Simulation summary

crystal  space group  case  theory  result
NaGaPH  P6_3mc, #186  -  DFT-r2SCAN  lattice parameter a 3.834 angstrom; cell length c 10.69 angstrom; mass density 3.042 g/cm³; mean NN distance 2.001 angstrom
VSn3Se8  P-3m1, #164  biaxially strained by -0.75% in the (0001) plane  rev-vdW-DF2  lattice parameter a 3.759 angstrom; cell length c 24.03 angstrom; mass density 5.866 g/cm³; mean NN distance 2.681 angstrom; shortest Sn–neighbor distance in the first coordination shell 2.717 angstrom; longest Sn bond length in the first coordination shell 2.719 angstrom